[optB88-vdW//rev-vdW-DF2] scission of surface-bound CH2C(O)CHCO into surface-bound CH2C(CH)O and CO on Pt(111) (remark: not checked against measurements): reaction energy with each species adsorbed separately = -0.45 eV
[r2SCAN on r2SCAN+rVV10 geometries] amorphous SiOₓ with x = 1.5 (modelled as Si44O66), reaction Si-O + H2 → Si-H + H-O of one molecule with one Si-O bond, at one 1.63 Å bond picked as typical, with the attacked Si bonded to 3 O and 1 Si, and the leaving O to 2 Si at an angle of 146° to the bond (remark: the same calculation in r2SCAN+rVV10 missed its lab check on reaction energies; the glass is a bond-switching model): reaction energy ΔE referenced to the isolated molecule and the bare glass, negative if favorable = 1.76 eV
[r2SCAN+rVV10//rev-vdW-DF2] surface reaction H2* + F* ⟶ HF* + H* over mixed Al–Rh-terminated RhAl(110) with 9.9 nm⁻² of preadsorbed F, surface cell area 1.01 nm² (remark: not checked against measurements; the surface itself rearranges; it may split as it lands; the layer rearranges into a lower form than its reference; the layer has a lower arrangement that the search missed; the search may have missed a lower arrangement of the layer; may include a further rebuilding of the surface): reaction energy with each species adsorbed separately = 0.55 eV
[rev-vdW-DF2] the reaction cyclo[C(CF3)CHC(CF3)OSiHO]* → cyclo[C(CF3)CHC(CF3)OSiO]* + H* on Cu(111) (remark: not checked against measurements): reaction energy with each species adsorbed separately = 0.27 eV
[rev-vdW-DF2] the reaction N2O* → N2* + O* on Mo(110) precovered with 2.3 (Cp) per nm², 1.75 nm² cell (remark: not checked against measurements; an adsorbed state may be short-lived; it may split as it lands): reaction energy with each species adsorbed separately = -2.93 eV
[r2SCAN+rVV10] amorphous SiO2 with one OH group to six Si (modelled as Si36O75H6), reaction Si-OH + CH3OH → Si-OCH3 + H2O of one molecule with one Si-OH bond, at one 1.62 Å bond picked for a low product, with the attacked Si bonded to 4 O, and the leaving O to 1 H and 1 Si at an angle of 115° to the bond (remark: this method missed its lab check on reaction energies; the glass is a bond-switching model): ΔE_rxn (vs. free molecule + empty glass, by-product removed to the gas phase, negative = favourable) = -0.18 eV
[rev-vdW-DF2] the reaction H2O* + O* → 2 OH* on Al/Cu-terminated θ-CuAl2(101) (remark: not checked against measurements): reaction energy with each species adsorbed separately = -0.16 eV
[r2SCAN+rVV10//rev-vdW-DF2] the reaction AlH* → Al* + H* on Ni(111) (remark: this method puts whole depositions too far uphill): reaction energy with each species adsorbed separately = -0.08 eV
[RPBE//rev-vdW-DF2] surface reaction Mo(NH3)I2(ads) → Mo(NH2)I2(ads) + H(ads) on the Mo/N-terminated (001) plane of β-Mo2N (remark: this method puts whole depositions too far uphill; the program warned about an electronic state): reaction energy with each species adsorbed separately = -0.38 eV
[RPBE//rev-vdW-DF2] reaction Ni(CH3NC(CH3)NCH2)(Me-amd)* → Ni(Me-amd)* + CH3NC(CH3)NCH2* on Al-terminated NiAl(100), Me-amd: N,N'-dimethylacetamidinate (remark: this method puts whole depositions too far uphill): reaction energy with each species adsorbed separately = -0.68 eV
[RPBE//r2SCAN+rVV10] α-cristobalite SiO2(101) surface with 4.9 single silanols/nm², etch step (*CH2)SiF(CH3)2 + HF(g) + NH3(g) → *CH3 + NH3(g) + SiF2(CH3)2(g) (HF breaking the last Si-C back bond, with NH3 as the proton's relay), 1.63 nm² surface cell (remark: not checked against measurements): energy of reaction for infinitely separated reactants and products = -1.56 eV, reaction energy from separated reactants to adsorbed products = -1.80 eV, combined desorption energy of the two volatile products = 0.24 eV
[optB88-vdW//rev-vdW-DF2] the reaction Al(EtCp)(CH3)2* → Al(CH3)2* + (EtCp)* on Al/Ru-terminated RuAl(110) (remark: this method puts whole depositions too far uphill; an adsorbate's ring lies on the surface, and has nearly left its metal): reaction energy with each species adsorbed separately = -0.29 eV
[r2SCAN+rVV10//rev-vdW-DF2] I loss from SiIOCH3* to give SiOCH3* and I* on the Si-terminated (210) facet of HfSi (axis convention b < c < a) (remark: not checked against measurements): reaction energy with each species adsorbed separately = -0.04 eV
[ωB97M-V//r2SCAN+rVV10] β-ZrF4(100) with one added ZrF4 unit, ligand transfer F* + Zn(C2H5)2 → C2H5* + ZnF(C2H5), which hands C2H5 to the added Zr atom (originally bonded to 6 F), 1.54 nm² surface cell (remark: not checked against measurements; the product has a lower form): reaction energy at infinite separation of both reactants and products = 1.70 eV, reaction energy of the product desorption step = 2.43 eV
[HSE06-D3(BJ)//r2SCAN+rVV10] otherwise unpassivated GaN(10-10) surface, reaction SiH3* → SiH2* + H* (decomposition of an adsorbed fragment; the group's H moves to a surface Ga atom that is three or more bonds from its site, and its Si atom bonds to a surface N atom that is two bonds from its site) at two bonded surface atoms (Ga-H and N-SiH3), 1.32 nm² surface cell (remark: not checked against measurements): energy of the products relative to the reactants = 0.64 eV, ΔE_rxn, product at the best site found = -0.55 eV
[RPBE//rev-vdW-DF2] H2O(a) → OH(a) + H(a) on Ir(111) precovered with 1.9 hexafluoroacetylacetonato ligands/nm², 1.61 nm² cell, hfac: hexafluoroacetylacetonate (remark: not checked against measurements; the layer rearranges into a higher form than its reference, and a lower one may exist): reaction energy with each species adsorbed separately = 0.50 eV
[optB88-vdW//rev-vdW-DF2] surface reaction cyclo[CH(SiI3)CHCHCHCH](ads) → cyclo[CH(SiI2)CHCHCHCH](ads) + I(ads) on CoSi2(110) with mixed Co/Si termination (remark: not checked against measurements): reaction energy with each species adsorbed separately = -1.39 eV
[optB88-vdW//rev-vdW-DF2] reaction Ti(N(CH3)2)2Cl2* + SiI3* → Ti(N(CH3)2)2Cl* + SiClI3* on Si-terminated C49-TiSi2(021) (axes a < c < b) (remark: this method puts whole depositions too far uphill; the surface itself rearranges; an adsorbate has partly split): reaction energy with each species adsorbed separately = 1.11 eV
[HSE06-D3(BJ)//r2SCAN+rVV10] H/Ge(111) surface, H-covered everywhere but the reaction site, reaction I* + H* → HI(g) (recombinative desorption) at two neighbouring top atoms (Ge-I and Sn-H), 1.25 nm² surface cell (remark: not checked against measurements): reaction energy including product desorption = 2.45 eV
[rev-vdW-DF2] CH3OH* decomposition to CH3O* + H* over Rh(111) in the presence of coadsorbed ethylcyclopentadienyl (EtCp) at 1.9 nm⁻², surface cell area 1.57 nm² (remark: not checked against measurements): reaction energy with each species adsorbed separately = -0.05 eV
[RPBE//r2SCAN+rVV10] CuCl2(001), ligand transfer Cl* + Sn(acac)2 → acac* + SnCl(acac), which hands acac to a top Cu atom (originally bonded to 4 Cl), 1.67 nm² surface cell (remark: not checked against measurements; a lower magnetic state may exist; its electronic state is in doubt): ΔEr between separated reactants and separated products, surface in its lowest-lying structure found = 0.41 eV
[r2SCAN+rVV10] (001)-oriented silicon with a clean 2×1 surface, reaction GeH3SiH3(g) → GeH2SiH3* + H* (dissociative adsorption) at facing atoms of two dimer rows (bare Si and bare Si), 2.36 nm² supercell (remark: not checked against measurements; a state with two lone dangling bonds may have a lower, spin-polarized form): final-state energy referenced to the separated reactants = -2.51 eV
[optB88-vdW//rev-vdW-DF2] SiH3CH3* → SiH2CH3* + H* on the Si-terminated MnP-type RhSi(011) surface (b < a < c setting) with 12.6 Si nm⁻² preadsorbed, surface cell area 1.58 nm² (remark: not checked against measurements; the search may have missed a lower arrangement of the layer): reaction energy with each species adsorbed separately = -0.72 eV
[r2SCAN+rVV10] otherwise clean AlSb(110), reaction C2H5* + H* → C2H6(g) (recombinative desorption) at two bonded surface atoms (Al-C2H5 and Sb-H), 1.61 nm² cell (remark: not checked against measurements): reaction energy including product desorption = -0.12 eV, pre-desorption reaction energy (to adsorbed products) = -0.38 eV, E_des (product) = 0.26 eV
[r2SCAN+rVV10] H/Ge(110) surface, H-covered everywhere but the reaction site, reaction SnH3* + H* → SnH2* + H2(g) (elimination from an adsorbed fragment; the group's H leaves with the other site's H) at two bonded surface atoms (Ge-SnH3 and Ge-H), 1.36 nm² surface cell (remark: not checked against measurements): reaction energy including product desorption = 1.22 eV, pre-desorption reaction energy (to adsorbed products) = 1.15 eV, E_des (product) = 0.08 eV
[r2SCAN+rVV10//rev-vdW-DF2] reaction MeCpH* → (MeCp)* + H* on Si-terminated ZrSi2(021) (axes c < a < b), MeCpH: 1-methylcyclopentadiene (remark: not checked against measurements): reaction energy with each species adsorbed separately = -0.12 eV
[r2SCAN+rVV10//rev-vdW-DF2] reaction Ti(CH3CH(CH2)O)(CH3CH(CH3)O)3* → Ti(CH3CH(CH3)O)3* + CH3CH(CH2)O* on Si/Ti-terminated Ti5Si3(0001) (remark: this method puts whole depositions too far uphill; run without spin, with rev-vdW-DF2's change with spin added; the program warned about an electronic state): reaction energy with each species adsorbed separately = -1.04 eV
[rev-vdW-DF2] SiHCl3(ads) → SiHCl2(ads) + Cl(ads) on acac-precovered (1.9 nm⁻²) Ni/Si-terminated NiSi(111), 1.54 nm² cell, acac: acetylacetonate (remark: not checked against measurements): reaction energy with each species adsorbed separately = -1.18 eV
[HSE06-D3(BJ)//r2SCAN+rVV10] clean w-ZnO(10-10), reaction TiCl3* → TiCl2* + Cl* (further dissociation; following TiCl4 → TiCl3* + Cl*; the grafted Ti is bonded to two O of the surface), 1.34 nm² surface cell (remark: not checked against measurements): energy of the products relative to the reactants = -0.74 eV, ΔE_rxn, product at the best site found = -1.09 eV
[optB88-vdW//rev-vdW-DF2] the reaction Si2H6* → 2 SiH3* on Si-terminated IrSi(011) (axes b < a < c) precovered with 4.4 PF3 per nm², 1.57 nm² cell (remark: not checked against measurements; an adsorbed state may be short-lived): reaction energy with each species adsorbed separately = -0.52 eV
[rev-vdW-DF2] CHNC* dissociation into CH* + CN* on ScSi(010) with a mixed Sc/Si termination (c < a < b) (remark: not checked against measurements): reaction energy with each species adsorbed separately = -1.04 eV
[ωB97M-V//r2SCAN+rVV10] fluorinated beta-Ga2O3(010), 11.6 F/nm², ligand transfer F* + Zn(CH3)2 → CH3* + ZnF(CH3), which hands CH3 to a top Ga atom (originally bonded to 3 F and 2 O), 1.37 nm² surface cell (remark: not checked against measurements; the surface is metastable, as it has a lower form): reaction energy from the separated reactants to the adsorbed products, before desorption = -1.73 eV, ΔEr between separated reactants and separated products, surface in its lowest-lying structure found = -0.11 eV